Simulation summary

Q: What does r²SCAN give for Fe$_7$Al$_3$ in P4/mmm, tetragonal?
A: The incompressibility is 147 GPa.

Q: What does r²SCAN give for MnFe3Ga2 in Cmmm?
A: The incompressibility is 125 GPa.

Task: estimate the r²SCAN result for Rb2Ga2B2P4O16(OH)2 in P1.
Answer: incompressibility 77 GPa

Task: estimate the r2SCAN+rVV10 result for Eu$_7$GdEr$_8$Te$_{16}$ in R$\bar{3}$m, rhombohedral.
Answer: incompressibility 56 GPa

Q: What does r²SCAN give for NaAl(AsO4)F in C2/c?
A: The incompressibility is 106 GPa.

Task: estimate the r²SCAN result for stannite Cu$_2$HgGeS$_4$ in I$\bar{4}$2m, tetragonal.
Answer: incompressibility 77 GPa

Task: estimate the r2SCAN+rVV10 result for Li$_2$FeI$_4$ in P$\bar{4}$2m, tetragonal.
Answer: incompressibility 14 GPa

Task: estimate the r²SCAN result for Na3PtIn3O8 in R-3m.
Answer: incompressibility 94 GPa